DFT results

1. oxidative attack of Br₂ on the Ga–As bond of the Ga(OH)₂(H₂O)–AsH₂ cluster model of GaAs in water, stepwise oxidation mechanism, 3 additional explicit waters, etchant concentration 1 mol/L: ωB97M-V/SMD//B3LYP-D4 (remark: this method missed its lab check; rough, as its top isn't a saddle; the metal has fewer neighbors than in many solids, so may react far more easily than its film; the metal may hold too few waters; ωB97M-V's barriers on metals are below measured ones) Gibbs energy of activation at 25 °C taken as the largest increase from the reactants or any preceding minimum 12.9 kJ/mol, log10 of the pseudo-first-order Eyring rate constant per bond in s⁻¹ at 25 °C and 1 mol/L etchant 10.5
2. Si-O bond breaking by H₂PO₄⁻(aq) in SiO₂ modeled as a Si(OSiH₃)₃-OH cluster, 3 extra explicit H2O, [etchant] = 1 M, associative pathway: r2SCAN-D4/SMD//B3LYP-D4 (remark: this method missed its lab check) Gibbs energy of activation at 25 °C taken as the largest increase from the reactants or any preceding minimum 46.6 kJ/mol, log10 of the pseudo-first-order Eyring rate constant per bond in s⁻¹ at 25 °C and 1 mol/L etchant 4.6
3. the aqueous oxidation of the Ge-H bond of Ge(GeH3)2(OH)-H (a cluster model of germanium) by peracetic acid, 3 further explicit waters, etchant at 1 mol/L, one-step oxidation: r2SCAN-D4/SMD//B3LYP-D4 (remark: this method missed its lab check; B3LYP-D4 and ωB97M-V disagree, so the saddle may be misplaced; ωB97M-V's barriers for Ge and SiGe are far above those from measured etch rates) Gibbs energy of activation at 25 °C taken as the largest increase from the reactants or any preceding minimum 52.8 kJ/mol, log10 of the pseudo-first-order Eyring rate constant per bond in s⁻¹ at 25 °C and 1 mol/L etchant 3.5
4. the aqueous cleavage of the Si-Si bond of Si(SiH3)2(OH)-SiH3 (a cluster model of silicon) by water (helped by HF), 3 further explicit waters, etchant at 1 mol/L, associative path: ωB97M-V/SMD//B3LYP-D4 (remark: this method missed its lab check) Gibbs energy of activation at 25 °C taken as the largest increase from the reactants or any preceding minimum 125.6 kJ/mol, log10 of the pseudo-first-order Eyring rate constant per bond in s⁻¹ at 25 °C and 1 mol/L etchant -9.2, log10 k_Eyring (second order, per bond, k in L mol⁻¹ s⁻¹, dilute limit, 25 °C) -9.2
5. aqueous cleavage of the Si-O bond of Si(OH)2-O in the ring Si(OH)2O(SiH2O)4 (a cluster model of SiO2) by water (helped by H3PO4), 3 extra explicit H2O, [etchant] = 1 M, associative pathway: ωB97M-V/C-PCM//B3LYP-D4 (remark: this method missed its lab check) Gibbs energy of activation at 25 °C taken as the largest increase from the reactants or any preceding minimum 99.9 kJ/mol, log10 of the pseudo-first-order Eyring rate constant per bond in s⁻¹ at 25 °C and 1 mol/L etchant -4.7
6. aqueous cleavage of the Si-H bond of Si-H on the dimer of a nine-atom cage cut from Si(100) and capped with H (a cluster model of silicon) by HF2⁻, plus 3 explicit H2O, etchant conc. 1 M, proceeding directly with no adduct on a path other than the lowest found: ωB97M-V/SMD//B3LYP-D4 (remark: this method missed its lab check) Gibbs energy of activation at 25 °C taken as the largest increase from the reactants or any preceding minimum 123.4 kJ/mol
7. the aqueous cleavage of the Si-O bond of SiH(OSiH3)2-OSiH3 (a cluster model of hydrogen silsesquioxane) by F⁻, 3 further explicit waters, etchant at 1 mol/L, associative path: ωB97M-V/C-PCM//B3LYP-D4 (remark: this method missed its lab check) Gibbs energy of activation at 25 °C taken as the largest increase from the reactants or any preceding minimum 66.5 kJ/mol, log10 of the pseudo-first-order Eyring rate constant per bond in s⁻¹ at 25 °C and 1 mol/L etchant 1.1
8. aqueous cleavage of the Si-H bond of Si(OSiH3)3-H (a cluster model of silicon's native oxide) by water (helped by NH3), 3 extra explicit H2O, [etchant] = 1 M, associative pathway: PBE0-D3(BJ)/SMD//B3LYP-D4 (remark: this method missed its lab check) Gibbs energy of activation at 25 °C taken as the largest increase from the reactants or any preceding minimum 73.6 kJ/mol, log10 of the pseudo-first-order Eyring rate constant per bond in s⁻¹ at 25 °C and 1 mol/L etchant -0.1
9. Si–Si bond-breaking reaction in H2O solution between HF and an edge SiF₂-Si unit of the H-saturated Si10 cage representing a silicon (100) facet, 3 extra explicit H2O, [etchant] = 1 M, associative pathway: ωB97M-V/C-PCM//B3LYP-D4 (remark: this method missed its lab check; B3LYP-D4 and ωB97M-V disagree, so the saddle may be misplaced) Gibbs energy of activation at 25 °C taken as the largest increase from the reactants or any preceding minimum 73.7 kJ/mol, log10 of the pseudo-first-order Eyring rate constant per bond in s⁻¹ at 25 °C and 1 mol/L etchant -0.1
10. Si-O bond breaking by OH⁻(aq) in SiO₂ modeled as a SiF₃-OSi(OSiH₃)₃ cluster, microsolvated by 3 extra waters, 1 mol/L etchant, associative route, not the most favorable path found: ωB97M-V/C-PCM//B3LYP-D4 (remark: this method missed its lab check; rough, as a constrained structure stands in for a saddle; the vibrations don't confirm a saddle) Gibbs energy of activation at 25 °C taken as the largest increase from the reactants or any preceding minimum 71.9 kJ/mol
11. aqueous Si–F bond cleavage in Si(OH)₃-F by H2O with the assistance of HF, microsolvated by 3 extra waters, 1 mol/L etchant, associative route, not the most favorable path found: ωB97M-V/C-PCM//B3LYP-D4 (remark: this method missed its lab check) Gibbs energy of activation at 25 °C taken as the largest increase from the reactants or any preceding minimum 90.1 kJ/mol
12. the aqueous cleavage of the Ge-H bond of GeH3-H by OH⁻, 3 further explicit waters, etchant at 1 mol/L, an alternative to the lowest path found, direct path with no adduct: DLPNO-CCSD(T)/CBS//B3LYP-D4 plus ωB97M-V/SMD solvation (remark: this method missed its lab check; ωB97M-V's barriers for Ge and SiGe are far above those from measured etch rates) Gibbs energy of activation at 25 °C taken as the largest increase from the reactants or any preceding minimum 147.9 kJ/mol
13. oxidative attack of H₂O₂ on the Ga–P bond of the GaCl₂(H₂O)–PH₂ cluster model of GaP in water, stepwise oxidation mechanism, 3 additional explicit waters, etchant concentration 1 mol/L: ωB97M-V/C-PCM//B3LYP-D4 (remark: this method missed its lab check; B3LYP-D4 and ωB97M-V disagree, so the saddle may be misplaced; probably too high, as this functional overestimates saddles with a long O-O bond; the metal has fewer neighbors than in many solids, so may react far more easily than its film; the metal may hold too few waters; ωB97M-V's barriers on metals are below measured ones) Gibbs energy of activation at 25 °C taken as the largest increase from the reactants or any preceding minimum 99.1 kJ/mol, log10 of the pseudo-first-order Eyring rate constant per bond in s⁻¹ at 25 °C and 1 mol/L etchant -4.6
14. the aqueous cleavage of the Si-N bond of Si(OH)3-NH2 (a cluster model of silicon nitride) by water, 3 further explicit waters, in pure water, an alternative to the lowest path found, associative path: r2SCAN-D4/SMD//B3LYP-D4 (remark: this method missed its lab check; ωB97M-V's Si-N barriers are far below those from measured etch rates) Gibbs energy of activation at 25 °C taken as the largest increase from the reactants or any preceding minimum 38.5 kJ/mol
15. H₃PO₄-aided aqueous reaction of water with the SiO₂ model cluster SiF₃-OSi(OH)₂F that breaks the Si–O bond, 3 extra explicit H2O, [etchant] = 1 M, associative pathway: ωB97M-V/C-PCM//B3LYP-D4 (remark: this method missed its lab check; rough, as its top isn't a saddle) Gibbs energy of activation at 25 °C taken as the largest increase from the reactants or any preceding minimum 51.6 kJ/mol, log10 of the pseudo-first-order Eyring rate constant per bond in s⁻¹ at 25 °C and 1 mol/L etchant 3.7
16. the aqueous oxidation of the Si-H bond of SiH(GeH3)F-H (a cluster model of SiGe) by peracetic acid, 3 further explicit waters, etchant at 1 mol/L, multistep oxidation: PBE0-D3(BJ)/SMD//B3LYP-D4 (remark: this method missed its lab check) Gibbs energy of activation at 25 °C taken as the largest increase from the reactants or any preceding minimum 73.9 kJ/mol, log10 of the pseudo-first-order Eyring rate constant per bond in s⁻¹ at 25 °C and 1 mol/L etchant -0.2